Computed values

| Crystal | Space group | Theory | Result |
|---|---|---|---|
| C10H10F6O | P-1, triclinic | r2SCAN+rVV10 | computed band gap Eg 4.16 eV |
| CsNiAcF6 | Imma, orthorhombic | r2SCAN+U | energy above the hull (EAH) 87 meV atom⁻¹; mass density 5.42 g cm⁻³; formation energy E_f calculated with spin–orbit coupling (SOC) -3.411 eV/atom |
| MgCrF5 | Immm, orthorhombic | r2SCAN+U | Cr quadrupolar coupling constant CQ (absolute value) 3.03 MHz; max. NQR freq. (Cr) 1.57 MHz |
| Sc3SbO7 | C2221 | r2SCAN with spin–orbit coupling | SOC-induced valence-band spin splitting 0.00 meV; conduction band spin-splitting energy 0.00 meV |
| Mg2Hg2RuO6 | C2/m, monoclinic | r2SCAN | electron effective mass for density of states calculations 2.1 m₀; Nc at 300 K 7.7e+19 per cm³; energy offset of the next same-spin conduction band 0.35 eV; hole eff. mass 5.5 m₀; valence-band density-of-states effective mass 8.0 m₀; VB effective density of states at 300 K 5.7e+20 per cm³ |
| CdMnBr4 | R-3m | r2SCAN+U+rVV10 | mean Bader effective charge QB of Cd 1.07 e; mean Bader effective charge QB of Mn 1.36 e; mean Bader effective charge QB of Br -0.61 e |
| Rb4AcNp3O12 | C2/m, monoclinic | r2SCAN+U | mean Bader basin volume V_Bader of Rb 23.3 Å^3; mean Bader basin volume V_Bader of Ac 21.0 Å^3; mean Bader basin volume V_Bader of Np 14.6 Å^3; mean Bader basin volume V_Bader of O 15.3 Å^3 |
| LaYIrO6 | P-31c, trigonal | r2SCAN | mean Bader effective charge QB of La 2.26 e; mean Bader effective charge QB of Y 2.24 e; mean Bader effective charge QB of Ir 2.29 e; mean Bader effective charge QB of O -1.13 e |